compound  system  functional  remark  result
dissociation of adsorbed CoH(PF3)4 into adsorbed CoH(PF3)3 and PF3 on Si-terminated CoSi2(111) with 8.1 preadsorbed H atoms per nm²  1.49 nm² cell  harmonic transition-state theory on optB88-vdW//rev-vdW-DF2  the same calculation in rev-vdW-DF2 missed its lab check on clean surfaces' barriers; the layer has a lower arrangement that the search missed; only an estimate, as no saddle converged; may be too fast, as any rise to the separated fragments isn't counted  log10 of the forward rate coefficient in s⁻¹ at 200 °C -4.3; log10 of the forward rate coefficient in s⁻¹ at 300 °C -1.4; log10 of the forward rate coefficient in s⁻¹ at 400 °C 0.6; log₁₀ of the reaction probability per gas-surface collision at 300 °C, without blocking by the layer -10.4
clean Cu2O(111) surface  etch step *Cu + *OH + HCl(g) → *Cu-Cl + H2O(g) (HCl turning OH into H2O; once the site has reacted with 1 HCl), 1.24 nm² cell  rev-vdW-DF2//r²SCAN+rVV10  not checked against measurements; a barrierless path may exist; a higher saddle may lie on the way; other bonds change too; the saddle covers only a later part of the step; the saddle covers only part of the step; the surface is metastable, as it has a lower form  activation energy of the reverse reaction starting from the adsorbed products 0.88 eV